Formula  Space group  System  Theory  Remark  Result
FeBi2F8  C2/m  neutral fluorine monovacancy (V_F) (2-fold site), supercell of 33 atoms  DFT (r2SCAN)  -  net spin magnetisation per cell 13 Bohr magnetons; max. atomic spin moment m_s 3.747 Bohr magnetons
RbCdIrCl6  P312  neutral chlorine monovacancy (V_Cl), supercell of 27 atoms  r2SCAN+D3(BJ)  -  net spin magnetisation per cell 1 Bohr magnetons; max. atomic spin moment m_s 0.625 Bohr magnetons
molybdite (molybdenum(VI) oxide)  -  gold-for-molybdenum substitution (Au_Mo), doped with 12.5% gold  rev-vdW-DF2  -  net spin magnetisation per cell 0.997 Bohr magnetons; max. atomic spin moment m_s 0.657 Bohr magnetons
LaZrNO2  Pnma  C substituting for N, 1 in 8  r2SCAN+D3(BJ)  doubtful  net spin magnetisation per cell 0.333 Bohr magnetons; max. atomic spin moment m_s 0.166 Bohr magnetons
In3GaAl4N8  P3m1  neutral lithium in an interstitial position (Li_i), supercell of 48 atoms  r2SCAN+rVV10  doubtful  net spin magnetisation per cell 0.125 Bohr magnetons; max. atomic spin moment m_s 0.009 Bohr magnetons
CoGeTe  Pbca  neutral tellurium-on-cobalt antisite (Te_Co), supercell of 24 atoms  DFT (PBEsol)  doubtful  net spin magnetisation per cell 0.223 Bohr magnetons; max. atomic spin moment m_s 0.049 Bohr magnetons
Y2ZnMnO6  C2/m  iron-for-manganese substitution (Fe_Mn), 1 of 4 replaced  DFT (r2SCAN)  -  net spin magnetisation per cell 13 Bohr magnetons; max. atomic spin moment m_s 3.293 Bohr magnetons
NiB2O4  C2/c  Br substituting for O (site 1 of 2), 6.25% Br  DFT (r2SCAN)  not the ground state  net spin magnetisation per cell 7 Bohr magnetons; max. atomic spin moment m_s 1.695 Bohr magnetons
CsCuS  Cmcm  neutral cesium monovacancy (V_Cs), supercell of 36 atoms  hybrid DFT (HSE06)  -  net spin magnetisation per cell 1 Bohr magnetons; max. atomic spin moment m_s 0.073 Bohr magnetons
Cu2HgSiS4  Pmn21  Nb substituting for Si, 1 in 4  DFT (r2SCAN)  doubtful: two programs disagree under PBEsol  net spin magnetisation per cell 1 Bohr magnetons; max. atomic spin moment m_s 0.518 Bohr magnetons
Rb3Mn2Br7  I4/mmm  neutral bromine monovacancy (V_Br) (site 1 of 3), supercell of 24 atoms  DFT (PBEsol)  not the ground state; doubtful  net spin magnetisation per cell 19.07 Bohr magnetons
tritin tetroxide  P21/c  iridium-for-tin substitution (Ir_Sn) (6-fold site), 1 of 12 replaced  r2SCAN+rVV10  -  net spin magnetisation per cell 1 Bohr magnetons; max. atomic spin moment m_s 0.554 Bohr magnetons